When a C atom (in C2H6Al; bonded to 3 H and Al; one of 2 alike) of the adsorbed product of the step O-SiMe3* + Al2Me6 → O-Al2Me5* + SiMe4 (earlier: SiMe3(NMe2) binds at O-H and loses NMe2 as HNMe2) on α-cristobalite SiO2(101) with 4.9 Q³ silanols/nm² (surface concentration Γ = 0.61 nm⁻²) is calculated with r²SCAN ΔSCF on r²SCAN+rVV10 geometries (remark: its lab check passed, but had no case like this; the product may have lower forms), the EB(C 1s) (adsorbate-free surface E_vac = 0, calibrated to one experimental line) is 288.93 eV.

We ran hybrid DFT (HSE06) on an O vacancy near the interface of amorphous Al2O3 on amorphous InGaZnO4 (3.8 Å into the amorphous InGaZnO4 from interface 1, at a site bonded to 3 Ga) (remark: one site in one model; one charge is only metastable; the glass itself may hold the carrier; a nearby site is lower; a lower state of another sort isn't counted; not converged with the cell's size; a lower structure may be missing; this method missed its lab check) and found that its (+2/0) charge transition level above the VBM of amorphous InGaZnO4 is 2.93 eV, its (+2/0) charge transition level below the CBM of amorphous InGaZnO4 is -0.30 eV, its (+2/0) charge transition level above the VBM of amorphous Al2O3 is 2.50 eV and its (+2/0) charge transition level below the CBM of amorphous Al2O3 is 2.94 eV.

We ran B2GP-PLYP-D3(BJ)//ωB97X-D3(BJ) on the gas-phase DEA pathway from CuCl(PF3) to the fragment anion PF3⁻ and its neutral counterpart CuCl (remark: not checked against measurements) and found that its thermochemical threshold at 0 K is 2.07 eV.

We ran scalar-relativistic MP2 on a neutral Ru atom interacting with a neutral Sb atom in vacuum (zero of energy at infinitely separated atoms, lowest electronic state obtained) (remark: not checked against measurements) and found that its pair interaction energy at an interatomic distance of 1.6 Å is 16.33 eV, its pair interaction energy at an interatomic distance of 1.8 Å is 3.560 eV and its pair interaction energy at an interatomic distance of 2 Å is -1.278 eV.

We ran ωB97M-V/C-PCM//B3LYP-D4 on the aqueous cleavage of the Si-N bond of Si(NH2)2F-NHSiH3 (a cluster model of silicon nitride) by water (helped by NH3) (3 further explicit waters, etchant at 1 mol/L, associative path) (remark: this method missed its lab check; the change with temperature is unreliable; probably overstates the barrier, as another protonated group would leave first; another path, with a much lower barrier, may be taken instead; ωB97M-V's Si-N barriers are far below those from measured etch rates) and found that its per-bond log10 TST rate (rate in s⁻¹) for 1 M etchant at T = 80 °C is 2.7.

We ran r²SCAN-D4//ωB97X-D3(BJ) on the gas-phase dissociative ionization e⁻ + BCl2(OMe) → BCl2 + OCH3⁺ (rearranged) + 2 e⁻ (remark: not checked against measurements) and found that its thermochemical threshold at 0 K is 12.88 eV.

We ran HSE06 + Boltzmann transport with a constant mean free path on Ni2SrGe2 (space group I4/mmm) (DFT-r2SCAN optimised crystal structure) (remark: the same calculation in r2SCAN missed its lab check) and found that its 295 K Hall concentration (unsigned, from the mean Hall coefficient) is 25.2 ×10²² cm⁻³ and its Hall mobility per nanometre of carrier mean free path (T = 295 K) is 0.235 cm² V⁻¹ s⁻¹.

When the gas-phase dissociative electron attachment e⁻ + WOBr2 → WBr2⁻ + O is calculated with PBE0-D3(BJ)//ωB97X-D3(BJ) (remark: not checked against measurements; a ground state's spin is unsure), the thermochemical threshold at 0 K is 5.43 eV.

We ran DFT (r2SCAN) on Ta on Ga's site in β-Ga2O3 (space group C2/m) (in its lowest form at each charge) (remark: not checked against measurements) and found that its P_min (q = +2, EF at VBM), lowest principal value of the elastic dipole tensor Pij (P > 0 for expansion) is 4.4 eV, its intermediate principal component of the defect elastic dipole in charge state +2, Fermi energy at the valence-band maximum, positive for a defect that expands the host is 8.1 eV and its elastic dipole tensor, max. principal value (q = +2, EF at VBM, > 0 for expansion) is 8.4 eV.

We ran PBE0-D3(BJ)//ωB97X-D3(BJ) on the gas-phase ion-pair formation e⁻ + MoCpBr → MoBr⁺ + Cp⁻ + e⁻ (remark: not checked against measurements) and found that its thermochemical threshold at 0 K is 10.03 eV.

When Sb on N's site in β-Si3N4 (space group P63/m) (on the N site with 3 Si neighbours at a mean 1.74 Å, net spin 0 μB at charge +2 and 1 μB at charge +1, in a metastable form at charge +2) is calculated with hybrid DFT (HSE06) (remark: it has rearranged away from the named sites; one charge is never the lowest (negative U); such values missed their lab check), the FWHM at 0 K of the luminescence from electron capture by a centre of charge +2 is 0.56 eV.

We ran transition-state theory on optB88-vdW//r²SCAN+rVV10 (no better than guessing on published processes) on the initial uptake of Mo(CO)6 with no inhibitor on bare Mo(110) versus α-cristobalite SiO2(101) with 4.9 Cl per nm² (partial pressure of the precursor: 10 Pa) (remark: r2SCAN+rVV10 missed its lab check on sticking probabilities; first steps on ideal surfaces, not a film's selectivity; this approach missed its lab check on selectivity; uptake on Mo(110) may be too high) and found that its log10 of the uptake rate on Mo(110) over that on chlorinated cristobalite (150 °C) is 14.1, its log10 of the uptake rate on Mo(110) over that on chlorinated cristobalite (250 °C) is 12.0 and its log10 of the uptake rate on Mo(110) over that on chlorinated cristobalite (350 °C) is 10.5.

When a C vacancy neighboring Al at the Si position (VC–AlSi) in 4H-silicon carbide (space group P6_3mc) (4H polytype, charge -2, spin 1/2, on the hexagonal site of Si and the quasi-cubic site of C, about Cs symmetry, nucleus: Si with 4 C at 1.87 to 1.90 Å, 3.13 Å from the atom with the most spin, mean of 2 alike) is calculated with r²SCAN on HSE06 geometries (remark: rough, as it's sensitive to the k-mesh; the isotropic part lacks core polarization), the isotropic hyperfine constant a(²⁹Si) is -13.0 MHz and the ²⁹Si anisotropic hyperfine parameter b (with A∥ = a + 2b) is -2.41 MHz.

We ran r²SCAN with HSE06 band edges on S at the O position (SO) in tetragonal zirconia (best-case growth conditions for incorporation, μ_S = -1.92 eV and μ_O = -4.68 eV with the elemental standard states as zero) (remark: not checked against measurements) and found that its E_form at the VBM (q = +4) is -6.69 eV, its E_form at the VBM (q = +2) is -2.32 eV, its E_form at the VBM (q = +1) is 1.19 eV, its E_form at the VBM (q = 0) is 2.77 eV and its defect formation enthalpy with the Fermi energy at midgap is 2.77 eV.

When a C atom (bonded to 3 H and C; one of 2 alike) of gaseous isopropylamine (iPrNH2) (molecule in vacuo) is calculated with PBEsol ΔSCF on r²SCAN+rVV10 geometries, the binding energy Eb of the carbon 1s level with respect to the vacuum level on a scale anchored to one measured peak is 290.48 eV and the carbon 1s core-electron binding energy shift (ΔCEBE) from C bonded to 4 H in gaseous CH4 is -0.36 eV.

We ran LAK on r²SCAN geometries on SiGe (F-43m) with 6.25% of the Ge atoms replaced by Sb (1.5×10²¹ cm⁻³) (ordered alloy, periodic dopants in charge state q = 0, undoped lattice parameters from r2SCAN, w/o SOC) (remark: the same calculation in HSE06 missed its lab check) and found that its optical mass for the same number of electrons added to the frozen bands of the undoped host is 0.406 m₀ and its unscreened ħω_p (undoped host, rigid bands, same electron concentration) is 2.23 eV.

When the gas-phase reaction InH2(NEtMe) → InH2 + NEtMe is calculated with CCSD(T)//PBE0-D3(BJ) (remark: not checked against measurements), the BDE at 298 K is 273.8 kJ/mol.

When OH⁻-induced rupture of the Si–Si bond in the model SiGeSn cluster Si(SiH3)(SnH3)(OH)-SiH3 in water (3 additional explicit water molecules, 1 M etchant, associative mechanism) is calculated with LC-ωPBE-D3(BJ)/SMD//B3LYP-D4 (remark: this method missed its lab check), the Gibbs free energy of the reactant complex relative to the separated reactants at 25 °C is -13.7 kJ/mol, the G(TS1) − G(separated reactants) for Si–O bond formation with H transfer at 25 °C is 35.9 kJ/mol, the ΔG for forming the first intermediate, an adduct, from the separate reactants at 25 °C is 33.6 kJ/mol, the Gibbs free energy of the second intermediate (bond cleaved, new group on the central atom) relative to the separated reactants at 25 °C is 24.7 kJ/mol, the TS3 free energy referenced to the free reactants (H transfer, 25 °C) is 24.8 kJ/mol and the relative free energy of the product complex (PC) at 25 °C, with the sum of the isolated reactants set to zero is -79.9 kJ/mol.

When the reaction Mo(PhMe)2* + O* → Mo(PhMe)* + cyclo[C(CH3)(O)CHCHCHCHCH]* on Mo(110) is calculated with RPBE//rev-vdW-DF2 (remark: this method puts whole depositions too far uphill), the reaction energy at infinite separation of the adsorbed species is -0.48 eV.

When originally adsorbate-free Si(100) with buckled dimer rows in p(2×2) order, with 6.8 HF nm⁻² added by adsorption (surface unit cell of 1.18 nm²) is calculated with r²SCAN+rVV10 (remark: a rebuilt layer, which a real surface needn't reach), the mean Bader charge before the modification, lifted surface Si bonded to 3 F of the added atoms is -0.35 e and the ⟨q_Bader⟩ after modification, lifted surface Si bonded to 3 added F is 2.14 e.

When bis(cyclopentadienyl)dimethylhafnium adsorbed on pristine Cu(111) (0.88 nm² surface unit cell) is calculated with RPBE//r²SCAN+rVV10 (remark: not checked against measurements), the non-dissociative adsorption energy (negative if bound) is 0.44 eV.

We ran scalar-relativistic LDA on an isolated pair of neutral Mg and Y atoms (lowest electronic state found, relative to the separate atoms) (remark: not checked against measurements) and found that its pair interaction energy at an interatomic distance of 3 Å is -0.453 eV.

We ran HSE06-D3(BJ)//r²SCAN+rVV10 on the etch reaction CuI(s) + CO(g) → CuI(CO)(g) of bulk CuI (space group F-43m) (remark: only r2SCAN+rVV10 has a lab check's verdict) and found that its overall reaction energy per removed atom is 1.17 eV.

We ran rev-vdW-DF2 on surface-bound P2 on silicon-terminated TaSi2(10-12) (remark: the surface itself rearranges) and found that its minimum adsorbate–surface P–Si distance is 2.29 Å, its minimum adsorbate–surface P–Ta distance is 2.52 Å and its phosphorus–phosphorus bond length in the adsorbate is 2.28 Å.